DFT results

(101) surface of α-cristobalite SiO2 with 4.9 Q³ silanols/nm², band of the Si-O stretch of OH bonded to Si (mixed with the motion of the slab's own bonds; bend of OH bonded to Si; 5 modes per cell) at the reacting site before the step Hf-O-H* + TiCl4 → Hf-O-TiCl3* + HCl (earlier: HfCl4 binds at O-H and loses Cl as HCl, then H2O replaces the grafted group's Cl with OH, releasing HCl (three times)), 1.6 nm² per periodic cell / rev-vdW-DF2 / average length of the bonds undergoing the stretching vibration: 1.634 angstrom